1. β-gallium sesquioxide, C-for-O substitution, in its lowest form at each charge: r²SCAN (remark: not checked against measurements) lowest principal value of the force dipole tensor at defect charge q = 0 (positive when it dilates the crystal) -4.9 eV, second-largest principal component of the elastic dipole tensor for charge state 0 (positive if the defect expands the lattice) 10.0 eV, largest principal value of the elastic dipole tensor in charge state 0 (positive for lattice expansion) 11.2 eV
2. rutile germanium(IV) oxide in P4_2/mnm, Si-for-Ge substitution, in its lowest form at each charge: HSE (remark: not checked against measurements) lowest principal value of the force dipole tensor at defect charge q = 0 (positive when it dilates the crystal) -10.4 eV, second-largest principal component of the elastic dipole tensor for charge state 0 (positive if the defect expands the lattice) -7.3 eV, largest principal value of the elastic dipole tensor in charge state 0 (positive for lattice expansion) -5.9 eV